First-principles data

## orthorhombic Al5CoNi2PtRu (Amm2, orthorhombic)
PBEsol results
N(E) within ~0.4 eV of E_F: 0.431 states/eV per atom
spin polarization P close to the Fermi level: -2.70 %
highest spin magnetic moment among all atomic sites: 0.621 Bohr magnetons

## rhombohedral CoNiSi2V2 (R3m, rhombohedral), neutral Si monovacancy (next to 3 Co and 1 Ni), 24-atom cell
LAK results
remark: doubtful
N(E) within ~0.4 eV of E_F: 0.253 states/eV per atom

## tetragonal CaO6PbRuTi (I-4, tetragonal)
PBE results
N(E) within ~0.4 eV of E_F: 0.299 states/eV per atom
spin polarization P close to the Fermi level: -58.83 %
highest spin magnetic moment among all atomic sites: 1.361 Bohr magnetons

## Ru3CoAl6 (P3m1), neutral Co interstitial, 30-atom cell
PBE results
N(E) within ~0.4 eV of E_F: 0.550 states/eV per atom

## cubic LaB6 (lanthanum hexaboride) (Pm-3m, cubic), Zr on the La site, 1 in 4
PBEsol results
N(E) within ~0.4 eV of E_F: 0.144 states/eV per atom

## Sc2AlRu3 (P-3m1)
LAK results
N(E) within ~0.4 eV of E_F: 0.765 states/eV per atom

## rhombohedral In4Te3 (tetraindium tritelluride) (R-3m, rhombohedral), Sb on the In site (next to 6 Te), 1 in 16
PBEsol results
remark: doubtful
N(E) within ~0.4 eV of E_F: 0.402 states/eV per atom

## Ba2HfTaO6 (P4/mmm)
LDA results
N(E) within ~0.4 eV of E_F: 0.188 states/eV per atom

## rhombohedral CoSi2 (cobalt disilicide) (R-3m, rhombohedral), neutral Si self-interstitial, under -2.25% of biaxial strain in the (111) plane, 24-atom cell
PBEsol results
N(E) within ~0.4 eV of E_F: 0.218 states/eV per atom

## MoB (I41/amd), (110) surface, 6.6 Å film
PBEsol results
N(E) within ~0.4 eV of E_F: 0.504 states/eV per atom

## lacunar spinel GaMo4Se8
PBE results
remark: doubtful
N(E) within ~0.4 eV of E_F: 0.378 states/eV per atom
spin polarization P close to the Fermi level: -20.03 %

## trigonal GaInPSb (P3m1, trigonal), under +2% of biaxial strain in the (0001) plane (on the ordered crystal's own axes)
PBE results
N(E) within ~0.4 eV of E_F: 0.163 states/eV per atom

## triclinic CGeSi3 (P1, triclinic), O on the C site (next to 3 Ge and 1 Si), 1 in 6
r²SCAN results
N(E) within ~0.4 eV of E_F: 0.054 states/eV per atom

## orthorhombic N2ScTi (Pmmn, orthorhombic)
SCAN results
N(E) within ~0.4 eV of E_F: 0.293 states/eV per atom

## orthorhombic CGeSi2 (Pmm2, orthorhombic)
rev-vdW-DF2 results
N(E) within ~0.4 eV of E_F: 0.178 states/eV per atom

## Tc (Fm-3m)
WC results
N(E) within ~0.4 eV of E_F: 1.078 states/eV per atom
free-carrier plasma energy averaged over all directions: 10.34 eV
⟨ρλ⟩ (orientational average): 3.516 10⁻¹⁶ Ω m²

## trigonal CGe3Si4 (P3m1, trigonal)
PBE results
N(E) within ~0.4 eV of E_F: 0.122 states/eV per atom

## hexagonal Hf2N6Ta3Zr (P-62m, hexagonal)
PBE results
N(E) within ~0.4 eV of E_F: 0.349 states/eV per atom
Voigt–Reuss–Hill shear modulus: 170.4 GPa
Hill-averaged Young's modulus: 427.7 GPa
maximum phonon frequency at Γ (simulation cell): 644.1 cm^-1
excess enthalpy over a mechanical mixture of P-6m2 ZrTaN2 and P-6m2 HfTaN2: -0.130 meV atom⁻¹

## HfMoCN (P3m1), Na substituting for Hf, 1 in 9
PBEsol results
N(E) within ~0.4 eV of E_F: 0.329 states/eV per atom

## LiMnAs (P4/nmm), neutral Li-on-As antisite, 24-atom cell
r²SCAN results
remark: doubtful
N(E) within ~0.4 eV of E_F: 0.172 states/eV per atom

## W2MoC3 (P-6m2), neutral Mo-on-W antisite, 24-atom cell
r²SCAN results
N(E) within ~0.4 eV of E_F: 0.170 states/eV per atom

## orthorhombic Al2BaIn2 (Imm2, orthorhombic)
LDA (VWN) results
N(E) within ~0.4 eV of E_F: 0.298 states/eV per atom

## orthorhombic AgCu2Pt (Pmm2, orthorhombic), Mn on the Cu site (next to 2 Ag, 6 Cu and 4 Pt), 6.25% Mn
r²SCAN results
N(E) within ~0.4 eV of E_F: 0.349 states/eV per atom
spin polarization P close to the Fermi level: -0.28 %
net magnetic moment of the simulation cell (spin only): 4.583 Bohr magnetons
highest spin magnetic moment among all atomic sites: 4.047 Bohr magnetons

## orthorhombic BaCoNiO5Sr (Pmmm, orthorhombic)
PBE results
N(E) within ~0.4 eV of E_F: 0.716 states/eV per atom
spin polarization P close to the Fermi level: -76.72 %
highest spin magnetic moment among all atomic sites: 2.391 Bohr magnetons